Calculated properties

In at the Σ13 (510)[001] symmetric tilt grain boundary in fcc Cu, one solute per 0.98 nm² of boundary area by DFT (PBEsol) (remark: the same calculation in r2SCAN missed its lab check) => lowest segregation energy, referenced to a substitutional site in bulk Cu (negative values favour segregation) -1.22 eV